DFT results

Ca2Sr2S3O [No. 44] by HSE06 (remark: doubtful: the cell and its end members may not have kept one structure) -> ΔH_mix relative to SrCaO2 (I41/amd) and SrCaS2 (I41/amd) 114.6 meV atom⁻¹